Simulation summary

hybrid DFT (HSE06) gives cubic BaPbFeNbO6 in F-43m, no. 216 a theoretical density of 7.551 g/cm^3, an average nearest-neighbor distance ⟨dNN⟩ of 2.159 Å, a unit-cell edge length a of 8.033 Å, a mean bond length at the Ba site for 12-fold coordination of 2.840 Å and a mean bond length at the Pb site for 12-fold coordination of 2.840 Å.